Within LDA, Sc$_4$CN (P2/m) (remark: doubtful: it includes the strain energy of another functional's geometry) is found to have an energy of formation of -1.02 eV/atom.

ordered Zr$_{0.25}$Ti$_{0.75}$CoSi (I4mm) was studied in SCAN (remark: doubtful: it includes the strain energy of another functional's geometry), where its energy of formation equals -0.75 eV/atom.

Within HSE06, AgPtMg$_2$ (Cmmm) is found to have an energy of formation of -0.59 eV/atom.

Within OFR2, HfFe5 (F-43m) (remark: doubtful: it includes the strain energy of another functional's geometry) is found to have an energy of formation of -0.14 eV/atom.

ordered AuGaSe$_{0.5}$Te$_{1.5}$ (C2) was studied in r2SCAN, where its energy of formation equals -0.29 eV/atom.

Within r2SCAN-L, NdCd$_2$Mg (Fm$\bar{3}$m) is found to have an energy of formation of -0.40 eV/atom.

Within r2SCAN+SOC, AuInS2 (P-4m2) is found to have an energy of formation of -0.39 eV/atom.

Within PBEsol, CdPb$_3$S$_2$Se$_2$ (R$\bar{3}$m) is found to have an energy of formation of -0.53 eV/atom.

Y$_3$Si$_2$ (P4/mbm) was studied in r2SCAN+SOC, where its energy of formation equals -0.80 eV/atom.

Within LDA, tetragonal InTe (I4/mcm) is found to have an energy of formation of -0.27 eV/atom. Experiment gives InTe (I4/mcm) a formation enthalpy of -17.2 kcal/mol (298 K).

Within vdW-DF-cx, HgZn4Se3Te2 (Imm2) (remark: doubtful: it includes the strain energy of another functional's geometry) is found to have an energy of formation of -0.43 eV/atom.

Ca2PtPd (P4/mmm) was studied in LDA, where its energy of formation equals -0.77 eV/atom.

Within LDA, In$_6$P$_2$AsSb$_3$ (P3m1) is found to have an energy of formation of -0.11 eV/atom.

Lu$_2$Si$_2$O$_7$ (lutetium pyrosilicate) (P2$_1$/c) was studied in r2SCAN+D3(BJ) (remark: doubtful: it includes the strain energy of another functional's geometry), where its energy of formation equals -3.52 eV/atom.

Within HSE06, Cs$_3$BS$_2$O (Pm) (remark: doubtful: it includes the strain energy of another functional's geometry) is found to have an energy of formation of -1.40 eV/atom.

Within PBEsol, CuFr$_5$O$_2$Te (P4/mmm) is found to have an energy of formation of -0.97 eV/atom.

Al4TiO8 (C2/m) was studied in r2SCAN, where its energy of formation equals -3.29 eV/atom.

Within PET-MAD-S 1.6 (machine-learned potential), YWN3 (P21/m) is found to have an energy of formation of -1.22 eV/atom.

HgRuSr$_2$O$_6$ (C2/m) was studied in MACE-MPA-0 (machine-learned potential), where its energy of formation equals -1.72 eV/atom.

Sr$_8$N$_4$Se (F$\bar{4}$3m) was studied in PET-OMat-S (machine-learned potential), where its energy of formation equals -0.73 eV/atom.

Within HSE06, BN (boron nitride) (Fmm2) (remark: doubtful: it includes the strain energy of another functional's geometry) is found to have an energy of formation of -1.32 eV/atom. When BN (phase not stated) is measured, the formation enthalpy is -254.4 kJ/mol (298 K).

BAl2P2As (I-4m2) was studied in r2SCAN, where its energy of formation equals -0.35 eV/atom.

Ag$_2$BaTe$_2$ (P$\bar{3}$m1) was studied in MS2, where its energy of formation equals -0.77 eV/atom.

Within LDA, ordered SnS$_{0.5}$Te$_{0.5}$Se (Cm) (remark: doubtful: it includes the strain energy of another functional's geometry) is found to have an energy of formation of -0.14 eV/atom.

Within BLYP, Cs2PbClI3Br2 (Fmm2) (remark: doubtful: it includes the strain energy of another functional's geometry) is found to have an energy of formation of -1.05 eV/atom.

Within PBEsol, MgAg$_2$GeSe$_2$Te$_2$ (C2) is found to have an energy of formation of -0.30 eV/atom.

BiSnO$_2$Br (I4mm) was studied in rev-vdW-DF2, where its energy of formation equals -1.41 eV/atom.

Within r2SCAN+rVV10, Ag$_3$Ni$_2$ (R$\bar{3}$m) is found to have an energy of formation of 0.28 eV/atom.

Hg7S5Te2 (R3m) was studied in LDA (remark: doubtful: it includes the strain energy of another functional's geometry), where its energy of formation equals -0.19 eV/atom.

Within LAK, CrSi$_2$ (chromium disilicide) (I4/mmm) is found to have an energy of formation of -0.09 eV/atom. In the lab, CrSi2 (P6222) shows a formation enthalpy of -23.1 kcal/mol (298 K).

In$_2$YKI$_5$Cl (P1) was studied in PET-MAD-S 1.6 (machine-learned potential), where its energy of formation equals -1.43 eV/atom.

PbIn$_3$ (Pm$\bar{3}$m) was studied in PET-OMat-S (machine-learned potential), where its energy of formation equals 0.00 eV/atom.